## PbSrRu2O6 (P4mm)
GGA-PBE results
E_form: -1.3 eV/atom

## LaIn2N3 (P-3m1)
GGA-PBEsol results
density: 7.974 g/cm3
avg. NN distance r_NN: 2.407 Å
a-axis length: 3.478 Å
c lattice constant: 8.163 Å
In-site bond length averaged over the 6 nearest neighbours: 2.392 Å